Computed values

Compound & Space group & Case & Method & Remark & Result \\
\hline
Ba$_{24}$In$_{15}$BiP$_{32}$ & P1, no. 1 & - & HSEsol & - & computed bandgap 1.37 eV \\
Ag$_{2}$TiS$_{3}$ & P3, no. 143 & chlorine dopant on a sulfur site (ClS) & r²SCAN+rVV10, against HSE06's band edges & - & donor transition level of the dopant below the conduction-band minimum 0.18 eV; depth of the defect's deepest level from the nearer band edge 0.18 eV \\
Sc$_{5}$Ta$_{2}$N$_{8}$ & Immm, no. 71 & (001) surface plane & DFT-r2SCAN & - & surface energy 1.31 J/m2 \\
PbCu$_{16}$Zn$_{7}$Ge$_{7}$SiS$_{32}$ & P1, no. 1 & - & r²SCANh & - & magnetic moment per atom 0.00 μ_B/atom \\
Li$_{2}$FeAlO$_{4}$ & Pc, no. 7 & - & r²SCAN+U & - & magnetic moment per atom 0.00 μ_B/atom \\
BaSrIrTaO$_{6}$ & F$\bar{4}$3m, no. 216 & - & DFT-r2SCAN & - & G-modulus 91.6 GPa; E 237 GPa \\
RhIrP & F$\bar{4}$3m, no. 216 & (110) surface plane & DFT-r2SCAN & - & H$_{2}$O adsorption energy ΔE$_{ads}$ in the molecular state from r2SCAN -0.50 eV \\
Pt2Ga3 & R-3m & - & r²SCAN+rVV10 & - & formation energy from the elements -0.32 eV/atom \\
ordered Mg$_{0.5}$Zn$_{0.5}$O & Pmc2$_{1}$, no. 26 & (010) surface plane, atoms: as cut & band alignment in G0W0 (on r²SCAN's bands) & - & ionization energy (G0W0) 7.67 eV; electron affinity from one-shot GW 2.93 eV \\
orthorhombic ErRu3Si2 & Imma & compare: mixture & DFT (LDA) & 4f moments left out & highest LDA on-site magnetic moment 0.00 μ_B \\
Ta$_{3}$Re$_{4}$Al & I4/mmm, no. 139 & (114) surface plane & DFT-r2SCAN & - & surface energy 3.11 J/m2 \\
Y2Zn & Pnma & (012) surface & DFT-r2SCAN & - & surface energy 1.26 J/m2 \\
WC-type tantalum monoarsenide & - & - & DFT-r2SCAN & - & ρ 12.24 g/cm³; decomposition energy (negative if stable) -53 meV atom⁻¹; crystal binding energy relative to isolated atoms 6.05 eV/atom; DOS(E$_{F}$) 0.14 per eV per atom \\
double perovskite tricalcium tungstate & - & (10$\bar{2}$) surface plane & DFT-r2SCAN & perhaps lowered by a distortion & surface energy 1.14 J/m2 \\
KBaO(OH) & Cmcm, no. 63 & - & r²SCAN+rVV10 & - & ρ 4.14 g/cm³; decomposition energy (negative if stable) 22 meV atom⁻¹; crystal binding energy relative to isolated atoms 4.24 eV/atom \\
W2O7 & I-4 & (101) surface & DFT-r2SCAN & may be polar & surface energy 0.75 J/m2 \\
La4GeN3 & P21/m & (101) surface & DFT-r2SCAN & - & NH$_{3}$ adsorption energy ΔE$_{ads}$ in the molecular state from r2SCAN -0.67 eV \\
PbTcO3 & I4/mcm & - & DFT-HSE06 & - & computed bandgap 2.47 eV \\
YPt$_{2}$Al & P6$_{3}$/mmc, no. 194 & - & DFT-r2SCAN & - & computed bandgap 0.00 eV \\
In4SiTe4 & Pa-3 & - & DFT-HSE06 & - & computed E$_{g}$ (direct) 1.36 eV \\
aragonite-type lead(II) carbonate & - & - & DFT-r2SCAN & - & magnetic moment per atom 0.00 μ_B/atom \\
Ta$_{3}$Ru$_{8}$Al$_{7}$ & Cmmm, no. 65 & - & DFT-r2SCAN & - & formation energy from the elements -0.81 eV/atom \\
Ba5P9 & Fdd2 & - & r²SCAN+rVV10 & - & magnetic moment per atom 0.00 μ_B/atom \\
NaGe$_{2}$N$_{3}$ & Cmc2$_{1}$, no. 36 & - & DFT-HSE06 & - & computed E$_{g}$ (direct) 4.13 eV; computed band gap in the presence of spin-orbit coupling 4.00 eV \\
MnCu$_{2}$P$_{2}$ & P$\bar{3}$m1, no. 164 & (01$\bar{1}$1) surface plane & DFT-r2SCAN & - & surface energy 0.60 J/m2 \\
MgZn$_{2}$Cl$_{6}$ & P$\bar{3}$1m, no. 162 & - & DFT-HSE06 & - & computed bandgap 6.03 eV \\
CsTbTeI$_{2}$ & Pnma, no. 62 & (101) surface plane, against: Si & HSE06, as a correction to r²SCAN+rVV10 & 4f levels left out & HSE06 ionisation potential (IP) 5.62 eV; electron affinity (EA) from the HSE06 hybrid functional 2.85 eV \\
HfCo15Ga16 & Fm-3m & - & DFT-r2SCAN & - & ρ 9.31 g/cm³; decomposition energy (negative if stable) 65 meV atom⁻¹; crystal binding energy relative to isolated atoms 3.99 eV/atom; DOS(E$_{F}$) 0.29 per eV per atom \\
CsBe$_{2}$Al$_{2}$SbTe$_{4}$ & P$\bar{4}$2$_{1}$m, no. 113 & (001) surface plane & DD-RSH-CAM, as a correction to r²SCAN+rVV10 & - & ionization energy (IE) calculated with the DD-RSH-CAM hybrid functional 1.51 eV; E$_{vac}$ − E$_{CBM}$ (DD-RSH-CAM) -0.74 eV \\
LaNiSn$_{2}$ & Cmcm, no. 63 & (131) surface plane, slab: large & DFT-r2SCAN & - & adsorption energy E$_{ads}$ of H at the r2SCAN level -0.19 eV; r2SCAN-calculated adsorption energy E$_{ads}$ for CO -1.71 eV; difference in adsorption energy (H minus CO) at the r2SCAN level 1.52 eV \\
CsLi$_{2}$BaPt$_{2}$ & P4/nmm, no. 129 & - & r²SCAN+rVV10 & - & G-modulus 14 GPa; E 36 GPa \\
YGaF$_{6}$ & R$\bar{3}$, no. 148 & - & DFT-r2SCAN & - & magnetic moment per atom 0.00 μ_B/atom \\